r2SCAN run on amorphous In-Ga-Zn oxide (In:Ga:Zn = 1:3:2), O atom (bonded to 1 Ga and 3 Zn; 1.96 Å from the defect) at an O vacancy holding one H (charge -1; as H on metal; the missing O was bonded to 1 In, 1 Ga and 2 Zn; nearest metals Ga at 1.5 Å, Zn at 1.9 Å, Zn at 2.6 Å, In at 2.7 Å and Ga at 3.6 Å) (remark: not checked against measurements; a learned potential made the glass; it may ionize in a larger cell; metals trap two of the electrons, and in HSE06 such forms are almost never as stable as charge +1; without the cell's charged background, about 0.2 eV higher per unit of positive charge; with the core hole its sign may differ) finished: initial-state O 1s binding-energy shift (relative to its element's mean in the defect-free film) = -0.53 eV, initial-state O 1s binding-energy shift (relative to the same atom without the defect) = -0.10 eV
r2SCAN+rVV10 run on bare Ru(0001), reaction Ru(tmm)(CO)3 → C7H5O3Ru* + H* (by C-H scission; Ru(tmm)(CO)3 = tricarbonyl(trimethylenemethane)ruthenium) at a full inhibitor layer of trimethylamine (bound by NMe3 → C3H8N* + ½ H2; 3.2 per nm²), 1.57 nm² cell finished: reacting C-H distance at the transition state = 1.53 Å, reacting H-Ru distance at the transition state = 1.64 Å, reacting C-Ru distance at the transition state = 2.09 Å
r2SCAN+rVV10 run on one Ni atom on free-standing monolayer 1H-WS2 with one S vacancy in the upper face, at the transition state for passing through finished: deformation energy of the sheet = 3.52 eV
PBE0-D3(BJ)/SMD//B3LYP-D4 run on the aqueous cleavage of the Si-N bond of Si(NHSiH3)2(OH)-NHSiH3 (a cluster model of silicon nitride) by acid hydrolysis with H3O⁺, 3 further explicit waters, etchant at 1 mol/L, associative path (remark: this method missed its lab check; the change with temperature is unreliable; ωB97M-V's Si-N barriers are far below those from measured etch rates) finished: log10 of the Eyring rate per bond in s⁻¹ (80 °C, 1 mol/L of etchant) = 3.2, log10 of the Eyring rate per bond in s⁻¹ (160 °C, 1 mol/L of etchant) = 3.2
rev-vdW-DF2 run on elementary step Mo(C2H4)F4* + * → MoF4* + C2H4* on Mo(110) (remark: the saddle has no imaginary mode on a rigid slab) finished: Mo-C distance in the transition state (breaking bond) = 3.53 Å, net Bader charge on the adsorbate in the transition state = -2.17 e, zero-point correction to the forward barrier = -0.05 eV
PBEsol + Landauer transport run on the Σ35 (513)[11-2] symmetric tilt grain boundary in fluorite NiSi2 (remark: the same calculation in r2SCAN missed its lab check on pure metals' clean boundaries; a lower structure may exist) finished: specific resistance = 3.47 fΩ m², mean electron reflection probability = 66.8 %, Landauer conductance per area = 0.1928 ×10¹⁵ S/m²
CCSD(T)//ωB97X-D3(BJ) run on gas-phase EI fragmentation pathway TaF(NH2) + e⁻ → Ta(NH2) + F⁺ + 2e⁻ (remark: not checked against measurements; a ground state's spin is unsure) finished: thermochemical threshold energy at 0 K = 23.85 eV
r2SCAN run on ferroelectric orthorhombic HfO2, H-N pair (H_{i}–N_{O}), charge -2, at a 4-fold site of O, C1 symmetry, local vibrational mode: the 3rd highest of 3 finished: share of the mode's kinetic energy (on the defect's H) = 0.90, share of the mode's kinetic energy (on an O 2.20 Å from the defect's H) = 0.04, share of the mode's kinetic energy (on an O 2.28 Å from the defect's H) = 0.02
rev-vdW-DF2//r2SCAN+rVV10 run on amorphous Si3N4 with 4.3×10¹⁴ cm⁻² NH2 and 4.3×10¹⁴ cm⁻² NH, tetraisopropoxohafnium adsorbed on a full inhibitor layer of acetylacetone (enol) (bound by Hacac + NH2* → C5H7O2* + NH3; 3.4 per nm²), less one molecule per cell,, 1.16 nm² cell (remark: not checked against measurements; crowded by its periodic images; one patch of a glass that a learned potential made; the slab has a lower form) finished: molecular adsorption energy (negative if bound) = -1.13 eV
HSE06 run on wurtzite AlN in P6_3mc, vacancy-Be pair (V_{Al}–Be_{Al}), in the lowest form on its migration path (remark: the pair may not be bound; a rival form or path lies close; not checked against measurements) finished: lowest principal value of the elastic dipole (positive if it expands the crystal) (charge -4, Fermi level at the valence band top) = -22.1 eV, middle principal value of the elastic dipole (positive if it expands the crystal) (charge -4, Fermi level at the valence band top) = 22.8 eV, highest principal value of the elastic dipole (positive if it expands the crystal) (charge -4, Fermi level at the valence band top) = 23.7 eV
r2SCAN run on W in Im-3m, I interstitial, most stable site, I next to 9 W, host W displaced off the lattice sites (remark: rough, from a coarse k-mesh) finished: relaxation volume = 32.1 Å³
PBEsol on HSE06 geometries run on sapphire (Al2O3), vacancy-C pair (V_{O}–C_{O}), charge -1, spin 1/2, about C1 symmetry, nucleus: C with 4 Al at 1.85 to 1.91 Å, part of the defect, 4.03 Å from the atom with the most spin finished: isotropic ¹³C hyperfine coupling a = 41.9 MHz, axial ¹³C hyperfine coupling b (A∥ = a + 2b) = 18.4 MHz, net spin on the atom (in its Voronoi cell) = 0.194 electrons
r2SCAN+rVV10 run on polar orthorhombic (Pca21) Hf0.5Zr0.5O2 with Sn on 18.8% of the cation sites, stress-free, one quasi-random Hf13Zr13Sn6O64 cell finished: volume per cation site = 33.65 Å³, mean polar displacement of the anions from their fluorite sites = 0.254 Å
r2SCAN-D4//ωB97X-D3(BJ) run on the gas-phase dissociative ionization e⁻ + SnMe2F2 → SnMe2F + F⁺ + 2 e⁻ (remark: not checked against measurements) finished: thermochemical threshold energy at 0 K = 22.66 eV
HSE06 on r2SCAN geometries run on a-InGaZnO (In:Ga:Zn = 10:1:1), O atom (neighbours In at 2.09 Å (which has 5 O), In at 2.15 Å (5 O), In at 2.31 Å (5 O), In at 2.51 Å (5 O); 2.47 Å from the defect) at an O vacancy (charge +2; the missing O was bonded to 4 In; nearest metals In at 2.2 Å, In at 2.5 Å, In at 2.6 Å, In at 2.6 Å and In at 3.7 Å) (remark: such values missed their lab check; a learned potential made the glass) finished: quadrupole coupling C_Q of ¹⁷O = -4.07 MHz, field-gradient asymmetry η = 0.80
harmonic transition-state theory on optB88-vdW//rev-vdW-DF2 run on elementary step CHCHC* + * → CHC* + CH* on Ir(211) (remark: the same calculation in rev-vdW-DF2 missed its lab check on barriers) finished: log10 of the forward rate constant in s⁻¹ (200 °C) = -1.5, log10 of the forward rate constant in s⁻¹ (300 °C) = 1.1, log10 of the forward rate constant in s⁻¹ (400 °C) = 2.9, log10 of the backward rate constant in s⁻¹ (300 °C, per site at unit coverages) = -0.5
scalar-relativistic Hartree-Fock run on an isolated pair of neutral Si and As atoms, lowest electronic state found, head-on collision, by centre-of-mass energy (remark: not checked against measurements) finished: distance of closest approach (at 1 eV) = 1.778 Å, distance of closest approach (at 3 eV) = 1.666 Å, distance of closest approach (at 10 eV) = 1.474 Å, distance of closest approach (at 30 eV) = 1.238 Å, distance of closest approach (at 100 eV) = 0.937 Å, distance of closest approach (at 300 eV) = 0.704 Å
LDA run on tetragonal (P42/nmc) Hf0.5Zr0.5O2 with Gd on 6.25% of the cation sites and compensating vacancies on 1.56% of the O sites, stress-free, one quasi-random Hf15Zr15Gd2O63 cell (remark: not checked against measurements; the cell is held, and may deform if free) finished: mean optical permittivity = 5.35
LC-ωPBE-D3(BJ)/SMD//B3LYP-D4 run on aqueous cleavage of the Si-O bond of Si(OH)-O at a bridgehead of the cage Si(OSiH2O)3SiH (a cluster model of SiO2) by OH⁻, 3 further explicit waters, etchant at 1 mol/L, associative path (remark: this method missed its lab check) finished: Gibbs energy of the reactant complex relative to the separated reactants (25 °C) = -11.8 kJ/mol, Gibbs energy of the first transition state relative to the separated reactants (Si-O forms and 2 H transfers, 25 °C) = 51.4 kJ/mol, Gibbs energy of the intermediate relative to the separated reactants (adduct, 25 °C) = 7.7 kJ/mol, Gibbs energy of the second transition state relative to the separated reactants (Si-O breaks, 25 °C) = 26.5 kJ/mol, Gibbs energy of the product complex relative to the separated reactants (25 °C) = -17.1 kJ/mol
LDA run on lead-doped tetragonal ZrO2 (space group P42/nmc) with Pb on 3.12% of its cation sites and compensating vacancies on 1.56% of its O sites, stress-free, one quasi-random Zr31PbO63 cell (remark: the same calculation in r2SCAN+rVV10 missed its lab check) finished: energy relative to the polar Pca21 phase = 10.7 meV per formula unit
LAK on r2SCAN geometries run on InGaZnO4 with an amorphous structure, O atom (bonded to 2 In and 1 Zn; 3.53 Å from the defect) at an O vacancy (charge +2; the missing O was bonded to 2 In, 1 Ga and 1 Zn; nearest metals Ga at 2.1 Å, In at 2.4 Å, Zn at 2.6 Å, In at 2.8 Å and Zn at 3.2 Å) (remark: such values missed their lab check; a learned potential made the glass; includes a lasting rearrangement of the glass) finished: quadrupole coupling C_Q of ¹⁷O = 4.58 MHz
RPBE run on O vacancy in the vicinity of the a-InGaZnO4/a-SiO2 interface (model no. 2), 6.4 Å into the amorphous InGaZnO4 from interface 2, total charge 0, reaction: the O vacancy + H2 → 2 H on its cations (remark: one path at one site in one model; not checked against measurements) finished: energy of the transition state relative to the neutral site alone and H2 in the gas = 2.20 eV, energy of the final state relative to the neutral site alone and H2 in the gas = 1.12 eV
PBE0-D3(BJ)//ωB97X-D3(BJ) run on gas-phase dissociation Ta(NtBu)(OH)2 → Ta(NtBu)(OH) + OH (remark: not checked against measurements) finished: bond dissociation energy at 0 K = 5.44 eV
LAK on r2SCAN geometries run on a-InGaZnO (In:Ga:Zn = 4:2:3), O atom (bonded to 1 In, 1 Ga and 1 Zn at 1.85 to 2.18 Å), defect-free, quenched sample 4 (remark: such values missed their lab check; a learned potential made the glass) finished: quadrupole coupling C_Q of ¹⁷O = 4.52 MHz
ωB97M-V/SMD//B3LYP-D4 run on fourth transition state in the aqueous cleavage of the Si-O bond of SiF2-O in the ring SiF2O(SiH2O)4 (a cluster model of SiO2) by acid hydrolysis with H3O⁺, 3 further explicit waters, etchant at 1 mol/L, associative path; at this point: Si-O breaks finished: Si-O Wiberg bond order (bond to the leaving group) = 0.19, intrinsic atomic orbital charge on the central Si = 2.03 e, intrinsic atomic orbital charge on the leaving O = -0.86 e
r2SCAN run on Mg-Hf co-doped wurtzite GaN with 4.17% Mg and 4.17% Hf on the cation sites, stress-free, one quasi-random Ga44Mg2Hf2N48 cell (remark: the same calculation in r2SCAN+rVV10 missed its lab check) finished: optical permittivity perpendicular to c = 5.42, optical permittivity along c = 5.59
BEEF-vdW on rev-vdW-DF2 geometries run on bare monoclinic WO3(001), ordered monolayer of the thiol C10H5F17S (R-SH → RS* + H*, R = 1H,1H,2H,2H-perfluorodecyl, H* on a surface anion), 3.69 molecules per nm², 2 per cell (remark: not checked against measurements; protons moved, so the layer isn't quite the equation's product) finished: reaction energy per molecule (from the uncoated surface and the gas, negative if favourable) = -1.46 eV
LAK + Landauer transport run on hcp-Os(0001)/fcc-Rh(111) heterointerface, listed from the bottom up, strained by up to 0.9%, close-packed rows parallel (remark: the same calculation in r2SCAN missed its lab check; an idealized interface) finished: specific resistance = 0.518 fΩ m², mean electron reflection probability (incident from the lower Os) = 35.8 %, mean electron reflection probability (incident from the upper Rh) = 58.7 %, Landauer conductance per area = 0.9116 ×10¹⁵ S/m²
scalar-relativistic LDA run on isolated system of one neutral helium atom and one neutral silver atom, lowest electronic state found, relative to the separate atoms (remark: not checked against measurements) finished: interaction energy (2.2 Å apart) = 0.119 eV, interaction energy (2.4 Å apart) = 0.052 eV, interaction energy (2.6 Å apart) = 0.017 eV, interaction energy (2.8 Å apart) = -0.001 eV
optB88-vdW//rev-vdW-DF2 run on surface reaction AlH(CH3)Cl* → AlH(CH3)* + Cl* on the Al-terminated γ-TiAl(110) surface (remark: the same calculation in rev-vdW-DF2 missed its lab check) finished: activation barrier from the adsorbed reactant = 0.23 eV, energy of the transition state relative to the gas-phase reactant = -1.53 eV
LAK on r2SCAN geometries run on a-InGaZnO (In:Ga:Zn = 5:1:3), O atom (bonded to 3 In; 3.27 Å from the defect) at interstitial H (charge -1; as H on metal; nearest metals In at 2.0 Å, In at 2.1 Å, In at 2.3 Å, Zn at 2.8 Å and Ga at 3.4 Å) (remark: such values missed their lab check; a learned potential made the glass; usually not the lowest form at this charge) finished: quadrupole coupling C_Q of ¹⁷O = 4.53 MHz
rev-vdW-DF2 run on reaction Ru(acac)2(CO)* → Ru(acac)2* + CO* on Al-terminated RuAl(100), acac: acetylacetonate (remark: this method puts whole depositions too far uphill) finished: reaction energy (each species adsorbed separately) = 0.85 eV